First-principles data

r²SCAN ΔSCF on r²SCAN+rVV10 geometries run on α-cristobalite SiO2(101) slab terminated by 2.4 Me3SiO and 2.4 OH groups per nm² of surface, N atom (in N2O; bonded to N, and to C of the surface; accepting an H bond from O) of reacted N2O (turned into CH3N2O (with CH3 from the slab, on Si)), surface coverage 0.61 nm⁻² (remark: its lab check passed, but had no case like this; one of several forms of this termination; other products may be lower; less sure, as electrons probably drifted into a level that the hole pulls down) finished: binding energy Eb of the nitrogen 1s level with respect to the vacuum level of the surface without adsorbates (calibrated to one measured line) = 405.15 eV
PBEsol ΔSCF on r²SCAN+rVV10 geometries run on bare TiN(100), surface N atom (bonded to 5 Ti, and to C of the adsorbate; 0.4 Å above the adsorbate-free surface's top heavy atom) beside intact adsorbed tBuCOOH, coverage 0.86 per nm² (remark: its lab check passed, but had no case like this; at best metastable, as a reacted form is lower) finished: binding energy Eb of the nitrogen 1s level with respect to the Fermi energy after calibration to one experimental line = 397.59 eV, N 1s core-level shift with respect to the substrate line = 0.16 eV